Computed values

A (010) slab of beta-Ga2Se3 (6.0 Å thin film) was studied in r²SCAN+D3(BJ), where its electron affinity equals 4.1 eV.
An ultrathin sheet of rhombohedral Bi2Se3 in R-3m (2L) was studied in PBEsol+D3, where its electron affinity equals 5.0 eV.
A (001) slab of CaO (11.9 Å thin film) was studied in HSE06@PBE, where its electron affinity equals 1.0 eV. Experiment gives CaO (Fm-3m) an electron affinity of 1 eV.
A (110) slab of BN in F-43m (6.4 Å thin film) was studied in DFT (PBE), where its electron affinity equals 4.3 eV. When BN (cubic, F-43m) is measured, the electron affinity is -0.3 eV.
Within PBE+D3(BJ), an ultrathin sheet of CdO4Pb3 in P4mm (2L) (remark: doubtful) is found to have an electron affinity of 2.6 eV.
A (11-20) slab of ordered Ga0.2Al0.8As0.8Sb0.2 in R3m (8.3 Å thin film) was studied in DFT (PBE), where its electron affinity equals 4.1 eV.
The (11-20) surface of CdMnS2 in R3m (8.2 Å film) was studied in DFT (PBE) (remark: not the ground state), where its electron affinity equals 4.3 eV.
An ultrathin sheet of S3Sb2 in C2/m (1L nanosheet) was studied in PBE+D3(BJ), where its electron affinity equals 4.7 eV.
A (11-20) slab of ferroelectric LiO3Ta (10.4 Å thin film) was studied in DFT-LDA, where its electron affinity equals 3.7 eV.
Within r2SCAN meta-GGA, a (10-10) slab of Br3CaCs in P63/mmc (6.7 Å thin film) is found to have an electron affinity of 1.4 eV.
An ultrathin sheet of O4Sn3Zn in I4mm (3L) was studied in PBE+D3(BJ)+U (remark: doubtful), where its electron affinity equals 3.8 eV.
A (11-20) slab of ClTeY in P63mc (4.2 Å thin film) was studied in HSE06@PBE, where its electron affinity equals 3.2 eV.